Task: estimate the r2SCAN result for CrN (space group F-43m).
Answer: mean Bader charge (Cr) 1.49 e and mean Bader charge (N) -1.49 e

Task: estimate the r²SCAN+rVV10 result for C7H11ClN2OS (space group C2).
Answer: mean Bader charge (C) 0.38 e, mean Bader charge (H) 0.15 e, mean Bader charge (O) -1.18 e, mean Bader charge (N) -1.32 e, mean Bader charge (S) 0.33 e and mean Bader charge (Cl) -0.78 e

Q: What does r2SCAN give for Y$_{2}$Pt$_{2}$Al (space group C2/c)?
A: The mean Bader charge (Y) is 1.70 e, the mean Bader charge (Pt) is -2.25 e and the mean Bader charge (Al) is 1.10 e.

Task: estimate the r2SCAN result for CrPt$_{12}$Sn$_{3}$ (space group P4/mmm).
Answer: mean Bader charge (Cr) 1.18 e, mean Bader charge (Pt) -0.41 e and mean Bader charge (Sn) 1.24 e

Q: What does r²SCAN+rVV10 give for Rb$_{2}$PdBr$_{2}$Cl$_{2}$ (space group Cmmm)?
A: The mean Bader charge (Rb) is 0.86 e, the mean Bader charge (Pd) is 0.54 e, the mean Bader charge (Br) is -0.52 e and the mean Bader charge (Cl) is -0.60 e.

Q: What does r2SCAN give for MnCoAl$_{5}$ (space group P4/mmm)?
A: The mean Bader charge (Mn) is -0.05 e, the mean Bader charge (Co) is -4.03 e and the mean Bader charge (Al) is 0.82 e.

Q: What does r2SCAN give for Sr$_{4}$RhZn$_{3}$ (space group Pmm2)?
A: The mean Bader charge (Sr) is 1.23 e, the mean Bader charge (Rh) is -1.75 e and the mean Bader charge (Zn) is -1.06 e.

Q: What does r²SCAN+rVV10 give for YAuS$_{2}$ (space group R-3m)?
A: The mean Bader charge (Y) is 2.05 e, the mean Bader charge (Au) is 0.17 e and the mean Bader charge (S) is -1.11 e.

Task: estimate the r2SCAN result for PdInGa$_{2}$ (space group Cmcm).
Answer: mean Bader charge (Pd) -0.90 e, mean Bader charge (In) 0.57 e and mean Bader charge (Ga) 0.16 e

Task: estimate the r²SCAN+rVV10 result for Na$_{4}$La$_{3}$AcSe$_{8}$ (space group R-3m).
Answer: mean Bader charge (Na) 0.86 e, mean Bader charge (La) 1.85 e, mean Bader charge (Ac) 1.98 e and mean Bader charge (Se) -1.37 e

Task: estimate the r2SCAN result for Rb$_{2}$SrPa$_{2}$O$_{7}$ (space group I4/mmm).
Answer: mean Bader charge (Rb) 0.85 e, mean Bader charge (Sr) 1.67 e, mean Bader charge (Pa) 2.92 e and mean Bader charge (O) -1.31 e

Q: What does r²SCAN+rVV10 give for C$_{15}$H$_{20}$BrNO$_{3}$ (space group P2$_{1}$)?
A: The mean Bader charge (C) is 0.14 e, the mean Bader charge (H) is 0.09 e, the mean Bader charge (O) is -1.05 e, the mean Bader charge (N) is -0.78 e and the mean Bader charge (Br) is -0.09 e.